When the etch step (*O)2SiF2 + HCOOH(g) → (*O)SiF2(OCHO) + *OH (HCOOH breaking the Si-O back bond; once the site has reacted with 1 HF) on hydroxylated (101) face of α-cristobalite (SiO2) bearing 4.9 Q³ silanols per nm² (1.63 nm² cell) is calculated with r2SCAN+rVV10 (remark: charges from the smooth valence density), the combined Bader charge of the atoms originally in the gas phase, with the products still adsorbed is -0.10 e.